SiH3CH3* → CH3* + SiH3* step on Si-terminated tetragonal-phase MoSi2(112) at a PF3 pre-coverage of 4.0 nm⁻², 1.24 nm² cell | harmonic transition-state theory on r²SCAN+rVV10//rev-vdW-DF2 (remark: the same calculation in rev-vdW-DF2 missed its lab check on clean surfaces' barriers; the layer has a lower arrangement that the search missed; counts from the reactant's rearranged layer; the top may be too high, as its layer is in a higher form than the reactant's; the search may have missed a lower arrangement of the layer; only an estimate, as no saddle converged) | log10 of the reactive sticking coefficient at 300 °C, neglecting site blocking by the layer: -20.1
gas-phase dissociative electron attachment e⁻ + MoCpCl(CO) → MoCl(CO)⁻ + Cp | CCSD(T)//ωB97X-D3(BJ) (remark: not checked against measurements; some of this molecule's thresholds have a large triples correction) | 0 K thermochemical threshold energy: 2.50 eV